Formula; Space group; System; Theory; Remark; Result
AsAuBi; P213, No. 198; neutral antisite Au on the Bi sublattice, cell size N_atoms = 24; PBEsol+D3(BJ); -; density of states N(E) averaged over approximately E_F ± 0.4 eV 0.462 states/eV per atom
lithium ozonide(1 0 0) surface; Imm2, No. 44; 4.1 Å slab; PET-MAD-S 1.6 (machine-learned potential); -; surface energy σ 0.39 J/m^2
Ag2TcBr6; -; sheet; HSE; doubtful: the cells may differ in a second way, such as a distortion that only some of them made, so their differences needn't come from the stated change; workfunction 6.56 eV
RuIr5Ga4; P4/mmm; (101) surface, 11.2 Å film; HSE; -; theoretical band gap 0.00 eV